First-principles data

Task: estimate the DFT (r2SCAN) result for manganese tin antimonide (Mn₂SnSb) (Pnma).
Answer: self-consistent anisotropy field in r2SCAN 1.3 T, self-consistent magnetic hardness κ in r2SCAN 0.82, self-consistent bound on the energy product in r2SCAN 181 kJ/m³ and magnetisation μ0M in r2SCAN 0.95 T

Task: estimate the DFT (r2SCAN) result for ThFe₂ intermetallic (P6₃/mmc).
Answer: self-consistent anisotropy field in r2SCAN 27.9 T, self-consistent magnetic hardness κ in r2SCAN 3.82, self-consistent bound on the energy product in r2SCAN 182 kJ/m³ and magnetisation μ0M in r2SCAN 0.96 T